Computed values

Mo2CoAl9 (space group P1), neutral Al vacancy (site 2 of 5), 36-atom cell, from the pure elements
functional: AM05
remark: doubtful: it includes the strain energy of another functional's geometry
defect formation enthalpy ΔHf: 2.06 eV

Sc6Ga2O (space group Fm-3m), neutral N interstitial, 36-atom cell, from the pure elements
functional: r²SCAN+SOC
defect formation enthalpy ΔHf: -5.43 eV

hexagonal Hf₂InN (hafnium indium nitride) (space group P6₃/mmc), Hf_In× defect, 32-atom cell, from the pure elements
functional: r2SCAN meta-GGA
defect formation enthalpy ΔHf: 0.68 eV

tetragonal intermetallic Ni₄AgAl₅ (space group P4/mmm), Ni_Ag× defect, 40-atom cell, from the pure elements
functional: r2SCAN meta-GGA
defect formation enthalpy ΔHf: -0.69 eV